1L-GaSe in contact with Bi(0001); r2SCAN+rVV10; unrelaxed work of separation: 0.228 J/m²; spacing: 3.46 Å; work function of the contact: 4.08 eV; change of vacuum level on adding the sheet: -0.0736 eV
tetragonal AlCu<sub>2</sub>GaSe<sub>4</sub> (I-4, No. 82); DFT-r2SCAN; calculated least direct gap: 0.98 eV
P63/mmc Ti(10-11) on Pm-3m SrHg(100); r2SCAN+rVV10; work of separation: 2.59 J/m²; shortest distance across: 2.71 Å; contact potential: 0.167 eV
Ru(0001) bonded to N-terminated TaN(0001) (tungsten carbide type); r2SCAN+rVV10; work of separation: 3.74 J/m²; work of adhesion (at most twice the metal's surface energy): 3.74 J/m²; contact angle: 81.1 degrees; spacing: 1.70 Å
P-6m2 MoP(0001)/Pm-3m FeCo(110); r2SCAN+rVV10; work of separation: 4.92 J/m²; shortest distance across: 2.39 Å; contact potential: -0.792 eV
Fm-3m Au(111)/Ama2 Sr<sub>2</sub>GeSe<sub>4</sub>(010), coincidence cell 3; r2SCAN+rVV10; shortest distance across: 2.60 Å; interface dipole: 1.30 eV
Nb<sub>0.7</sub>Zr<sub>0.3</sub>O<sub>2.35</sub>/4H-SiC; r2SCAN with hybrid band edges (remark: a learned potential made the glass); hole barrier: 2.26 eV
Fm-3m BaF<sub>2</sub>(110)/Fm-3m MgO(100); r2SCAN+rVV10; work of separation: 0.564 J/m²; shortest distance across: 2.29 Å; interface dipole: -1.75 eV
P4/mmm FeNi(100)/Pm-3m RbCaF<sub>3</sub>(110); r2SCAN+rVV10 (remark: this method failed a lab check: work of separation); work of separation: 0.943 J/m²
Fm-3m Al(100) on top of Fm-3m SrS(100); r2SCAN+rVV10 with HSE06 band edges (remark: this method failed a lab check: a barrier's change between two metals on one substrate); electron barrier: 1.14 eV; hole barrier: 2.28 eV
P41212 MgAs4(100) on P63/mmc WS2(0001); r2SCAN+rVV10 with HSE06 band edges; valence offset (film less substrate): 0.333 eV; conduction offset (film less substrate): 0.232 eV
HfSnO4 (Cmmm); DFT-HSE06; calculated least direct gap: 4.12 eV; calculated band gap with spin-orbit coupling: 4.12 eV